r2SCAN ΔSCF on r2SCAN+rVV10 geometries predicts that a surface Zn atom (bonded to 2 F and 2 O, and to Cl of the adsorbate; 1.2 Å below the adsorbate-free surface's top heavy atom) beside reacted AlCl3 (split into AlCl2 (on F and O) and Cl (on Zn)) on wurtzite ZnO(10-10) face after fluorination to 11.9 F atoms per nm² (surface coverage 0.75 nm⁻²) (remark: its lab check passed, but had no case like this; the surface is metastable, as it has a lower form; its calibration, in a metal, may not carry over; other products may be lower) has a Zn 2p3/2 core ionization energy (relative to the vacuum level of the surface with no adsorbate, calibrated using one experimental peak) of 1028.37 eV.